Computed values

With r²SCAN + T-matrix and Boltzmann transport, we obtain for a Na dopant on a Ga site (NaGa) in zinc blende gallium(III) arsenide (q = -2, without phonon-carrier scattering) (remark: this method missed its lab check on dopants that give free carriers; the defect's scattering is probably a little low) a lattice thermal conductivity at 300 K (1e17 defects/cm³) of 42.4 W/(m K), a lattice thermal conductivity at 300 K (1e18 defects/cm³) of 41.0 W/(m K), a lattice thermal conductivity at 300 K (1e19 defects/cm³) of 34.0 W/(m K), a lattice thermal conductivity at 300 K (1e20 defects/cm³) of 19.5 W/(m K) and a lattice thermal conductivity at 300 K (1e21 defects/cm³) of 7.05 W/(m K). With r²SCAN, we obtain for a stack of amorphous SiO2 on β-Ga2O3(-201) (IF1) (remark: one small model of the interface; the same calculation in HSE06 missed its lab check) a valence band offset (VBM of β-Ga2O3 less that of amorphous SiO2) of 0.87 eV and a conduction band offset (CBM of amorphous SiO2 less that of β-Ga2O3) of 2.47 eV. With r²SCAN-D4//ωB97X-D3(BJ), we obtain for the gas-phase dissociative ionization e⁻ + MoF5(SMe) → MoF4(SMe) + F⁺ + 2 e⁻ (remark: not checked against measurements) a thermochemical threshold energy at 0 K of 21.03 eV. Calculations on gaseous ZrCl(OEt) (name: chloro(ethoxo)zirconium) with CCSD(T)//ωB97X-D3(BJ) (remark: not checked against measurements; a ground state's spin is unsure; not a one-electron transition, so may not be a spectrum's first strong band) yield a vertical ionization energy of 6.74 eV. With HSE06 on r²SCAN geometries, we obtain for an O atom (bonded to 2 In and 2 Zn; 3.53 Å from the defect) at an O vacancy (charge +2; the missing O was bonded to 2 In and 2 Zn; nearest metals Zn at 2.2 Å, Zn at 2.4 Å, In at 2.5 Å, In at 2.7 Å and Ga at 2.9 Å) in amorphous In-Ga-Zn oxide (In:Ga:Zn = 2:1:1) (remark: such values missed their lab check; a learned potential made the glass; includes a lasting rearrangement of the glass) a quadrupole coupling C_Q of ¹⁷O of -2.64 MHz. Calculations on an Y dopant on a Hf site (YHf) in polar orthorhombic hafnia in Pca2₁, No. 29 (total magnetic moment 1 μB for q = 0 and 0 μB for q = -1) with HSE06 (remark: the same atoms are lower as another defect) yield a mass-weighted displacement ΔQ between the charge states (0/-1) of 3.28 amu^½ Å and a largest displacement of an atom between the charge states (0/-1) of 0.20 Å. With B2GP-PLYP-D3(BJ)//ωB97X-D3(BJ), we obtain for the gas-phase dissociative ionization e⁻ + AsOCl3 → AsCl3 + O⁺ + 2 e⁻ (remark: not checked against measurements) a thermochemical threshold energy at 0 K of 16.62 eV. Calculations on a Mg dopant on a Li site (MgLi) in ferroelectric lithium tantalate in R3c, No. 161 with r²SCAN with HSE06 band edges + a polaron self-interaction correction (remark: the host's gap is unsure; this method missed its lab check) yield a transition level above valence band (+1/0) of 5.17 eV and a transition level below conduction band (+1/0) of 0.27 eV. With r²SCAN+rVV10, we obtain for a free-standing (101) film of 3 cation layers cut from tetragonal (P42/nmc) ZrO2 (indexed on a 3.6 × 3.6 × 5.2 Å cell, bare) (remark: not checked against measurements; the k-mesh can miss a band edge) an ionisation energy (mean of both faces) of 7.16 eV, an electron affinity (mean of both faces) of 2.90 eV and a calculated band gap (counting any surface states) of 4.26 eV. With DD-RSH-CAM, we obtain for a K dopant on an Al site (KAl) in B3 aluminum arsenide a distance from the K atom to its nearest neighbour, As (charge +1) of 2.95 Å, a displacement of the K atom from the lattice site (charge +1) of 1.21 Å, a distance from the K atom to its nearest neighbour, As (charge 0) of 2.91 Å, a displacement of the K atom from the lattice site (charge 0) of 1.24 Å, a distance from the K atom to its nearest neighbour, As (charge -1) of 2.81 Å and a displacement of the K atom from the lattice site (charge -1) of 1.08 Å. Calculations on the gas-phase reaction BMe2(OiPr) → BHMe2 + Me2CO with r²SCAN-D4//PBE0-D3(BJ) (remark: not checked against measurements) yield a reaction enthalpy at 298 K of 191.5 kJ/mol. Calculations on the reaction N-H* + MoCl5 → N-MoCl4* + HCl at a full inhibitor layer of 1,2-ethanedithiol (bound by ethanedithiol + NH2* → C2H5S2* + NH3; 3.4 per nm²) on amorphous Si₃N₄ with 4.3 NH₂ and 4.3 NH per 100 Å² of surface (cell footprint 1.16 nm²) with HSE06-D3(BJ)//r²SCAN+rVV10 (remark: not checked against measurements; its edge-sharing tetrahedra may be unusually reactive; one patch of a glass that a learned potential made; the reference layer relaxed to a lower form; the slab has a lower form) yield a transition-state energy (relative to the separated reactants) of 1.07 eV, an activation barrier (from the adsorbed state) of 2.27 eV, a shift of the transition-state energy by the inhibitor (inhibited less uninhibited surface, each at its best site) of 2.34 eV, a reaction energy (from the separated reactants to the adsorbed products) of -0.25 eV and a reaction energy (from the separated reactants to the separated products) of -0.40 eV. Calculations on a zero-bias junction of FE HfO₂(001) (Pca2_1) with C-terminated TaC(111) on both sides (8 cation planes thick, rock-salt TaC strained to fit the film, single domain, polarization counted from cubic fluorite) with TASK on r²SCAN+rVV10 geometries (remark: the same calculation in HSE06 missed its lab check; an electrode reconstructed; an interface reacted) yield an electron barrier (interface that the polarization points away from) of 3.27 eV, an electron barrier (interface that the polarization points toward) of 3.79 eV, a hole barrier (interface that the polarization points away from) of 2.70 eV and a hole barrier (interface that the polarization points toward) of 2.18 eV. With HSE06 ΔSCF on r²SCAN geometries, we obtain for the In vacancy (VIn) in bixbyite indium(III) oxide (charge -3, on the In site with 6 O at 2.18 Å, atom: In with 6 O at 2.08 to 2.31 Å, 3.3 Å from the defect) (remark: such values missed their lab check, which had only other elements) a core-level In 3d binding-energy shift (relative to the same site in the perfect crystal) of -1.29 eV and a core-level In 3d binding-energy shift (relative to the mean over In's sites in the perfect crystal) of -1.28 eV. Calculations on H₂SO₄-mediated W–O bond scission in the WO₃ model cluster WO₂(OH)-OWO₂OH in water (route starting with metal binding of the new group, in 1 M pre-associated etchant with 3 extra explicit solvent waters) with PBE0-D3(BJ)/SMD//B3LYP-D4 (remark: this method missed its lab check; includes the metal's uptake of water; the metal may hold too few waters; forms with a further bridge, which can be much lower, were left out) yield a Gibbs energy of the reactant complex relative to the separated reactants (25 °C) of -8.3 kJ/mol, a Gibbs energy of the first transition state relative to the separated reactants (W-O forms, 25 °C) of 4.6 kJ/mol, a Gibbs energy of the first intermediate relative to the separated reactants (with the bond whole and a new group other than water on the metal, 25 °C) of -22.9 kJ/mol, a Gibbs energy of the second transition state relative to the separated reactants (W-O forms, 25 °C) of -3.6 kJ/mol, a Gibbs energy of the second intermediate relative to the separated reactants (with the bond whole and a new group other than water on the metal, 25 °C) of -10.2 kJ/mol and a Gibbs energy of the third transition state relative to the separated reactants (W-O breaks, 25 °C) of 17.7 kJ/mol. With r²SCAN+rVV10, we obtain for tetrakis(ethylmethylamido)hafnium adsorbed on amorphous Si₂N₂O substrate exposing 1.7 NH₂, 3.4 OH and 3.4 NH sites per square nanometer (cell footprint 1.18 nm²) (remark: crowded by its periodic images; one patch of a glass that a learned potential made; the slab has a lower form) a change in the cell's dipole moment on adsorption (positive if its positive end points outward) of 0.25 e Å, a zero-point correction to the adsorption energy of 0.11 eV and a harmonic entropy of adsorption (250 °C, 1 bar) of -279 J/(mol K). Calculations on the gas-phase dissociation AsHPh → AsPh + H with B2GP-PLYP-D3(BJ)//ωB97X-D3(BJ) (remark: not checked against measurements) yield a bond dissociation energy at 0 K of 2.81 eV. Calculations on the reaction MoF6 → MoF5* + F* (with one of the surface's O pulled off it and onto the Mo in the product's settled form) on a-Ta₂O₅ slab with 4.7 surface OH per nm² (cell footprint 1.27 nm²) with ωB97M-V//r²SCAN+rVV10 (remark: r2SCAN+rVV10 missed its lab check on barriers; includes a surface proton's move; one patch of a glass that a learned potential made; the slab has a lower form) yield an activation barrier (from the adsorbed state) of 0.54 eV. Calculations on the nearest metal to an H on metal at an O vacancy holding two H (charge 0) in InGaZnO₄ (amorphous, low density, 5.53 g/cm³) with r²SCAN ΔSCF (remark: not checked against measurements; a learned potential made the glass; some sites include a lasting rearrangement of the glass) yield a core-level Ga 2p binding-energy shift (relative to its element's mean in the defect-free film, mean over 6 sites where that is Ga) of -0.05 eV, a core-level Ga 2p binding-energy shift (relative to its element's mean in the defect-free film, lowest of 6 sites where that is Ga) of -0.40 eV, a core-level Ga 2p binding-energy shift (relative to its element's mean in the defect-free film, highest of 6 sites where that is Ga) of 0.45 eV, a scatter (1σ) of the core-level Ga 2p binding-energy shift (over 6 sites where that is Ga) of 0.28 eV, a core-level Zn 2p binding-energy shift (relative to its element's mean in the defect-free film, mean over 4 sites where that is Zn) of 0.13 eV and a core-level Zn 2p binding-energy shift (relative to its element's mean in the defect-free film, lowest of 4 sites where that is Zn) of -0.10 eV. Calculations on vacancy-mediated Sn diffusion in dititanium nitride (Ti₂N) in P4₂/mnm, No. 136 (at a Ti lattice site with a paired Ti vacancy, rich limits bounded by the pure elements or by spontaneously forming vacancies, no competing compounds included) with optB86b-vdW on r²SCAN geometries (remark: the same calculation in r2SCAN missed its lab check; diffusion in real samples may be far faster) yield an activation energy of diffusion with equilibrium vacancies (Ti-rich) of 4.79 eV and an activation energy of diffusion with equilibrium vacancies (N-rich) of 2.61 eV. With CCSD(T)//ωB97X-D3(BJ), we obtain for the gas-phase dissociative electron attachment e⁻ + Si(OMe)3 → Si(OMe)2 + OCH3⁻ (remark: not checked against measurements) a thermochemical threshold energy at 0 K of 1.29 eV. With optB88-vdW//r²SCAN+rVV10, we obtain for the reaction RuCp2 → C10H9Ru* + H* (by C-H scission; RuCp2 = bis(cyclopentadienyl)ruthenium) at a full inhibitor layer of aniline (bound by aniline → C6H6N* + ½ H2; 1.9 per nm²), less one molecule per cell, on clean Ru(0001) (cell footprint 1.57 nm²) (remark: not checked against measurements) a transition-state energy (relative to the separated reactants) of -1.14 eV, an activation barrier (from the adsorbed state) of 0.82 eV, a shift of the transition-state energy by the inhibitor (inhibited less uninhibited surface, each at its best site) of 0.41 eV and a reaction energy (from the separated reactants to the adsorbed products) of -1.68 eV. Calculations on perovskite SrTiO3 ((110) film clamped to the lattice of CaRuO3, space group Imm2, pseudocubic axes a ≤ b) with PBEsol (remark: not checked against measurements) yield a lattice constant a of 3.881 Å, a lattice constant b of 3.881 Å, a lattice constant c of 3.808 Å, a volume per formula unit of 57.32 Å³, a mean bond angle at the anions that join octahedra of 168.6 degrees and a largest deviation of a cell angle from 90° of 2.1 degrees. Calculations on ML SnS (SnS structure) (at +1% biaxial strain, in a form with the polar displacement turned along the zigzag axis, on the polar form's lattice) with PBEsol (remark: not checked against measurements) yield an energy relative to the polar form of 3.94 meV per 4-atom cell.